Task: estimate the r2SCAN+rVV10 result for a bilayer of SnSSe (Se-Sn-S from the bottom) on GaSe sliding from AbbA BcA to AbbA CaB stacking (sites lettered from the bottom, anions in capitals, strained to a common lattice) (remark: not checked against measurements; the shear stress is rough).
Answer: peak interlayer shear stress (out of AbbA BcA stacking) 285 MPa

Q: What does RPBE on r2SCAN geometries give for a potassium-on-aluminum substitution in AlOs [#221] (chemical-potential range limited by precipitation of the pure elements or by vacancies forming spontaneously, without other compounds as competing phases) (remark: not checked against measurements)?
A: The solution energy of K under Os-rich conditions, relative to bulk K is 7.85 eV and the solution energy of K under Al-rich conditions, relative to bulk K is 8.57 eV.

Task: estimate the HSE result for O on N's site next to a vacancy of B in BN [F-43m] (charge 0, spin 1, about C3v symmetry, nucleus: O with 3 B at 1.53 Å, part of the defect, 2.8 Å from the atom with the most spin).
Answer: principal component of A(¹⁷O) with the smallest absolute value 3.95 MHz, oxygen-17 hyperfine interaction tensor eigenvalue with the middle absolute value 3.95 MHz, oxygen-17 hyperfine interaction tensor eigenvalue farthest from zero 4.16 MHz and core-polarization contribution to the ¹⁷O isotropic hyperfine coupling constant 0.17 MHz

Q: What does RPBE give for Si on the Ni site at the metastable NiAl(110)‖N-terminated wurtzite AlN(0001̄) coincidence interface (one solute atom per 0.93 nm², with AlN strained 3.7% and -2.7% to fit a 8:11 surface-cell match at 12.4° rotation) (remark: the same calculation in r2SCAN missed its lab check; an idealized interface, with no sites tried inside the AlN; the clean interface may be only metastable; the conductor would break within itself first; the fracture surfaces are metastable)?
A: The Rice-Wang change in cleavage work per impurity atom (negative when embrittling), impurity left on the NiAl side of the cleaved interface is -0.52 eV.

Task: estimate the r2SCAN on r2SCAN+rVV10 geometries result for a free-standing (101) film of 6 cation layers cut from tetragonal (P42/nmc) Hf0.5Zr0.5O2 (indexed on a 3.6 × 3.6 × 5.2 Å cell, Hf and Zr in alternate planes, with 2 H2O taken up on each face, doped with 1 Sr for Hf and 1 O vacancy per 45 Å² cell, dopants in the second cation layer at the face with the higher vacuum level before doping) (remark: not checked against measurements; includes a lasting rearrangement of the host).
Answer: energy to dissolve NaCl-structure SrO in the host and precipitate monoclinic HfO₂ -0.471 eV per Sr

Q: What does r2SCAN on HSE06 geometries give for a pair made of an aluminum vacancy defect and a sulfur-on-nitrogen substitution in wurtzite aluminium nitride (q = +1, S = 3/2, approximate Cs symmetry) (remark: the ground state is unsure)?
A: The integrated spin density summed over all Al sites is 0.05 electrons, the integrated spin density summed over all N sites is 2.78 electrons and the integrated spin density summed over all S sites is 0.17 electrons.

Task: estimate the r2SCAN + one-dimensional multiphonon theory with HSE06 coupling result for an aluminum-on-scandium substitution in bixbyite scandium sesquioxide (6-fold O-coordinated Sc site, mean distance 2.12 Å, total magnetic moment 0 μB for q = 0 and 1 μB for q = -1) (remark: one charge would lose its carrier to a band; from an extrapolated curve; such values missed their lab check badly, and real capture can be far faster).
Answer: electron capture cross section by direct multiphonon emission at 300 K for the defect in charge state 0 1.1e-22 cm²

Task: estimate the r2SCAN + transition-state theory result for interstitial hydrogen in amorphous indium gallium oxide (In:Ga = 1:1) (180-atom model no. 6) (remark: a learned potential made the glass; the activation energy is too high, to judge by measurements).
Answer: log10 D_0 (cm²/s), q = +1, 100–400 °C -1.4

Q: What does r²SCAN give for O at a vacancy of Cu near Cu on Al's site in Al₃Cu₂ [#164] (replacing one 1a Al atom)?
A: The relaxation volume V_rel calculated with a supercell of 180 lattice sites is -1.9 Å3, the d_min(defect–Al) is 1.77 angstrom and the Bader charge on the O point-defect atom is -1.84 e.

Task: estimate the HSE result for a pair made of a tin-on-silicon substitution and a sulfur-on-oxygen substitution in α-quartz silicon(IV) oxide [#154] (net spin moment: 1 μB for charge +3, 0 μB for charge +2, metastable defect configuration for charge +2) (remark: it has rearranged away from the named sites; one charge is never the lowest (negative U); an unsure charge correction; such values missed their lab check).
Answer: emission linewidth at 0 K for electron capture by the +3 charge state 0.59 eV

Task: estimate the r2SCAN on r2SCAN+rVV10 geometries result for an N atom (in C4H13N2Si; bonded to 2 C and Si; one of 2 alike) of the adsorbed product of the step Si-H* + SiH(NMe2)3 → Si-SiH(NMe2)2* + HNMe2 on Si₀.₅Ge₀.₅(100)-(2×1) slab whose dimer atoms each carry one H (adsorbed at a surface density of 0.82 × 10¹⁴ per cm²) (remark: one random arrangement of the alloy; the product may have lower forms).
Answer: net Bader charge of the nitrogen atom in the ground state -1.56 e, QTAIM charge of N in the presence of the core hole, including the hole's charge -1.35 e and number of electrons gained by the adsorbate on core-hole formation from Bader analysis, which overestimates the charge transfer 0.55

Q: What does optB88-vdW//rev-vdW-DF2 give for Al(CH3CH(CH2)CH3)2(MeCp) adsorbed on Al-terminated D023-ZrAl3(110) (remark: the same calculation in rev-vdW-DF2 missed its lab check on binding energies)?
A: The adsorption free energy in the harmonic approximation at 200 °C and 10 Pa is 0.11 eV, the adsorption free energy in the harmonic approximation at 300 °C and 10 Pa is 0.42 eV and the adsorption free energy in the harmonic approximation at 400 °C and 10 Pa is 0.74 eV.

Q: What does HSE give for Al on C's site next to a vacancy of C in C [Fd-3m] (net spin 0 μB at charge +1 and 1 μB at charge 0) (remark: such energies were too low in their lab check)?
A: The E_em for electron capture at q = +1 (vertical, if radiative) is 4.48 eV, the vertical optical ionization energy, electron to the conduction band, initial charge state 0 is 4.76 eV, the vertical transition energy for radiative hole capture, initial charge state 0 is 0.53 eV and the vertical photoionisation energy for hole release from charge state +1 is 0.81 eV.

Q: What does r2SCAN+rVV10 give for a bilayer of PtSSe (S-Pt-Se from the bottom) on ZrS2 in AbC BcA stacking (sites lettered from the bottom, anions in capitals, strained to a common lattice) (remark: not checked against measurements)?
A: The total energy relative to the AbC AbC-stacked bilayer is 23.93 meV per unit cell, the interlayer distance between facing atomic planes is 3.059 angstrom, the electrostatic potential difference (vacuum above minus vacuum below) is 716.1 mV, the interlayer shear frequency ω_S in the rigid-layer model is 14.3 cm^-1, the rigid-layer breathing mode frequency is 33.2 cm^-1 and the interlayer charge transfer (electrons moved from the lower to the upper layer) is 0.67 ×10¹² cm⁻².

Task: estimate the rev-vdW-DF2 result for the reaction of adsorbed NiCl₂ with adsorbed hydrogen to form adsorbed NiCl and adsorbed HCl on Ni/Si-terminated NiSi(111) carrying 2.6 preadsorbed H atoms per nm² (1.16 nm² surface supercell) (remark: this method missed its lab check on clean surfaces' barriers; the layer rearranges into a higher form than its reference, and a lower one may exist; it may split as it lands; the barrier may be too low, as DFT didn't follow the whole path).
Answer: barrier height from the separately adsorbed reactants 1.18 eV

Q: What does HISS give for V_O + H near the interface of a-HfO₂ on a-Al₂O₃ (depth in a-Al₂O₃ = 0.9 Å, relative to interface 1) (remark: one site in one model; a lower structure may be missing; the passivant doesn't stay bonded at the defect; includes a wider rearrangement of the stack; its depth differs with its charge; not checked against measurements)?
A: The E_b(H) at constant q = +2 (vs. free H atom, E_b > 0 means bound) is 1.00 eV.

Task: estimate the r²SCAN result for a Zn atom (bonded to 4 O and 1 H; to 5 O without the defect; 1.79 Å from the defect) at an O vacancy holding one H (charge +1; as H on metal; the missing O was bonded to 2 In and 2 Zn; nearest metals Zn at 1.7 Å, Zn at 1.8 Å, In at 2.5 Å, In at 2.7 Å and Zn at 3.6 Å) in amorphous InGaZnO_x (In/Ga/Zn molar ratio 3/1/1) (remark: not checked against measurements; a learned potential made the glass; without the cell's charged background, about 0.2 eV higher per unit of positive charge; with the core hole its sign may differ).
Answer: initial-state ΔBE(Zn 1s) vs. the Zn mean in the defect-free film 0.72 eV and initial-state zinc 1s core-electron binding energy minus that of the same atom without the defect 0.77 eV

Task: estimate the PBEsol ΔSCF on HSE06+D3(BJ) geometries result for an O atom (bonded to 1 H at 0.97 Å and 2 Hf at 2.11 to 2.16 Å; bonded to the added H; 0.8 Å into the amorphous HfO2 from the interface) at a Se vacancy with added 2 H (charge +2; 1.3 Å into the monolayer WSe2 from the interface) in a stack of amorphous HfO2 on monolayer WSe2 (remark: atoms' shifts narrowly missed their lab check; one small model of the interface).
Answer: O 1s binding energy shift with respect to the same atom without the defect 2.32 eV, ΔE_B^initial(O 1s) vs. the same atom without the defect 1.64 eV and final-state component of the O 1s CLS vs. the same atom in the defect-free cell 0.68 eV

Task: estimate the r2SCAN on HSE06 geometries result for a pair made of a tin substitutional and a platinum substitutional in diamond cubic elemental silicon (charge +1, spin 1/2, about Cs symmetry, nucleus: Si with 3 Si at 2.34 to 2.36 Å and 1 Pt at 2.35 Å, with the most spin) (remark: the isotropic part lacks core polarization).
Answer: isotropic ²⁹Si hyperfine parameter A_iso -65.1 MHz and anisotropic ²⁹Si hyperfine constant b (A∥ = a + 2b) -25.1 MHz

Q: What does HSE give for a pair made of a tungsten-on-hafnium substitution and a lutetium-on-hafnium substitution in baddeleyite-type hafnium(IV) oxide (charge 0, spin 1/2, about C1 symmetry, nucleus: Hf with 7 O at 2.04 to 2.32 Å, 3.41 Å from the atom with the most spin) (remark: hardly checked against measurements for such a metal; the isotropic part lacks core polarization)?
A: The ¹⁷⁷Hf HFC principal value A_ii (lowest in magnitude) is 5.95 MHz, the ¹⁷⁷Hf A-tensor eigenvalue of intermediate magnitude is 6.62 MHz and the ¹⁷⁷Hf principal hyperfine coupling constant (largest in magnitude) is 8.58 MHz.

Task: estimate the rev-vdW-DF2 result for chd adsorbed on Rh(111) precovered with 1.9 (Cp) per nm² (1.57 nm² cell, chd: 1,3-cyclohexadiene) (remark: this method missed its lab check on clean surfaces).
Answer: ΔE_ads (negative for stable adsorption) -2.15 eV

Q: What does r²SCAN give for an O atom (bonded to 3 Ga; 2.21 Å from the defect) at an O vacancy with one H 3.7 Å away (charge -1; as H on metal; the missing O was bonded to 1 In, 1 Ga and 2 Zn; the metals nearest to the vacant site are Ga at 1.2 Å, Ga at 1.7 Å, Ga at 2.8 Å, Zn at 3.0 Å and In at 3.3 Å) in a-InGaZnO₄ obtained at a quenching rate of 3 K ps⁻¹ (remark: such values missed their lab check; a learned potential made the glass; it may ionize in a larger cell; metals trap two of the electrons, and in HSE06 such forms are almost never as stable as charge +1)?
A: The NQCC C_Q for ¹⁷O is 5.78 MHz and the asymmetry parameter η of the electric field gradient tensor is 0.26.

Task: estimate the HSE06 ΔSCF on r2SCAN geometries result for Ga on Si's site next to a vacancy of C in 4H-SiC [P63mc] (4H polytype, charge +1, on the C site with 4 Si at 1.89 Å and the Si site with 4 C at 1.89 to 1.90 Å, atom: Ga with 3 C at 1.97 Å, part of the defect) (remark: such values missed their lab check, which had only other elements).
Answer: ΔE_B(Ga 2p) relative to Ga_Si (q = -1) 1.45 eV

Task: estimate the HSE06 on r2SCAN geometries result for an O atom (bonded to 2 Ga and 1 Zn; 3.10 Å from the defect) at an O vacancy (charge +2; the missing O was bonded to 2 Ga and 2 Zn; nearest metals Ga at 2.2 Å, Ga at 2.4 Å, Zn at 2.5 Å, Zn at 2.8 Å and Ga at 3.4 Å) in amorphous oxide of Ga and Zn in the atomic ratio 5:1 (remark: such values missed their lab check; a learned potential made the glass).
Answer: NQCC C_Q for ¹⁷O 5.30 MHz

Q: What does a mean-field microkinetic model on r2SCAN+rVV10//rev-vdW-DF2 (worse than guessing on published processes) give for thermal ALD of Ru on Ru(101̄1) using Ru(acac)2(CO)₂ and N₂H₄ (doses: 10 Pa for 2 s then 100 Pa for 10 s, with 5 s purges, acac: acetylacetonate) (remark: this model missed its lab check; the precursor already loosens a ligand as it lands; the model has no sink for the precursor's carbon, so any that stays limits growth; no growth of Ru, with solid C favoured; that may be false, as this functional puts deposition too far uphill)?
A: The net Ru growth per cycle at 100 °C is 0.00 atoms/nm², the net Ru growth per cycle at 200 °C is 0.00 atoms/nm² and the net Ru growth per cycle at 300 °C is 0.00 atoms/nm².

Q: What does harmonic transition-state theory on optB88-vdW//rev-vdW-DF2 give for the transfer of one hydrogen atom from H₂O₂* to the surface, leaving OOH*, on Ir(111) initially covered with 1.9 EtCp groups/nm² (1.61 nm² surface supercell) (remark: the same calculation in rev-vdW-DF2 missed its lab check on clean surfaces' barriers)?
A: The decadic logarithm of the forward rate coefficient in s⁻¹ at 200 °C is 9.9, the decadic logarithm of the forward rate coefficient in s⁻¹ at 300 °C is 10.3 and the decadic logarithm of the forward rate coefficient in s⁻¹ at 400 °C is 10.7.

Q: What does PBEsol ΔSCF on r2SCAN+rVV10 geometries give for a C atom (bonded to H, 2 C and Mg; C-C 1.42 Å, C-Mg 2.33 Å; one of 5 alike) of intact adsorbed MgCp2 on adsorbate-free Ge(100) with buckled Ge-Ge dimers in a p(2×2) arrangement (adsorbed at a surface density of 0.78 × 10¹⁴ per cm²) (remark: its lab check passed, but had no case like this; partly dissociated, with a bond stretched by over 18%)?
A: The C 1s binding energy (referenced to the vacuum level of the adsorbate-free surface, calibrated to one measured line) is 289.25 eV.

Task: estimate the r2SCAN on r2SCAN+rVV10 geometries result for the reaction Si-N + HCl → Si-Cl + H-N of one molecule with one Si-N bond in a-Si₄O₅N₂ (single 1.62 Å bond picked for low TS energy, attacked Si 4-fold coordinated by N, leaving N 2-fold coordinated by Si, bond angle at that N 142°) (remark: barely checked against measurements; a learned potential made the glass; probably about 0.2 eV too low, to judge by coupled cluster on molecules; the attacked bond doesn't fully break).
Answer: transition-state energy relative to the gas-phase molecule and pristine glass -0.10 eV

Task: estimate the transition-state theory with Eckart tunneling on ωB97M-V//ωB97X-D3(BJ) result for the gas-phase protolysis MoH2(EtCp)2 + HCl → MoH(EtCp)2Cl + H2 (remark: this method missed its lab check on rates).
Answer: log10 of the bimolecular rate constant in cm³/(molecule·s) at 100 °C (high-pressure limit) -28.2, log10 of the bimolecular rate constant in cm³/(molecule·s) at 200 °C (high-pressure limit) -25.0, log10 of the bimolecular rate constant in cm³/(molecule·s) at 300 °C (high-pressure limit) -22.9 and log10 of the bimolecular rate constant in cm³/(molecule·s) at 400 °C (high-pressure limit) -21.4

Q: What does r2SCAN ΔSCF on r2SCAN+rVV10 geometries give for a C atom (in C3H9Si; bonded to 3 H and Si; C-Si 1.88 Å) of reacted SiMe3Cl (split into C3H9Si (on O) and Cl (on Zn)) on bare wurtzite ZnO(10-10) (coverage 0.75 per nm²) (remark: not checked against measurements; other products may be lower)?
A: The C 1s CLS (ref.: C bonded to 3 H and 1 Si in gas-phase TMSCl) is -0.74 eV, the initial state contribution to the C 1s XPS shift relative to C bonded to 3 H and Si in SiMe3Cl vapour is 0.71 eV and the relaxation contribution to the C 1s BE shift relative to C bonded to 3 H and Si in the free SiMe3Cl molecule is -1.45 eV.

Task: estimate the HSEsol result for a pair made of a hydrogen interstitial defect and a nitrogen antisite on the oxygen site in Si₂N₂O (disilicon dinitride oxide) [#36] (lowest-energy configuration for each charge state) (remark: one charge would lose its carrier to a band; not checked against measurements).
Answer: (+/0) level relative to the valence band maximum -0.01 eV, ∂(ε(+1/0) − E_VBM)/∂P 11 meV/GPa and shift per unit pressure of the (+1/0) trap depth measured from the conduction band edge, E_C − E_T 48 meV/GPa

Task: estimate the PBE0-D3(BJ)//ωB97X-D3(BJ) result for pyridine⁺/Pt(CO)₂⁻ ion-pair formation from gas-phase Pt(CO)₂(py) by electron impact, e⁻ + Pt(CO)₂(py) → Pt(CO)₂⁻ + pyridine⁺ + e⁻ (py: pyridine) (remark: not checked against measurements).
Answer: thermodynamic threshold energy at 0 K 8.54 eV